rhombohedral Sb (R-3m) was studied in r²SCAN, where its ħω_p (directional average) equals 2.358 eV, its in-plane Drude plasma frequency equals 2.660 eV, its unscreened plasma frequency along c equals 1.592 eV, its direction-averaged ρλ equals 88.30 10⁻¹⁶ Ω m², its resistivity–mean free path product in the basal plane equals 71.29 10⁻¹⁶ Ω m² and its out-of-plane (c-axis) ρλ product equals 168.9 10⁻¹⁶ Ω m². β-lithium aluminide (+1% uniaxial strain along [110]) was studied in PBEsol (remark: doubtful), where its ħω_p (directional average) equals 3.108 eV and its direction-averaged ρλ equals 30.41 10⁻¹⁶ Ω m². cubic Laves phase LaMg2 was studied in PBEsol, where its ħω_p (directional average) equals 3.520 eV, its direction-averaged ρλ equals 15.38 10⁻¹⁶ Ω m², its polycrystalline Poisson's ratio ν (Hill average) equals 0.289, its longitudinal sound speed in the polycrystalline material equals 4.049 km s⁻¹, its polycrystalline transverse sound velocity equals 2.207 km s⁻¹ and its Debye temperature from elastic constants equals 243.5 K.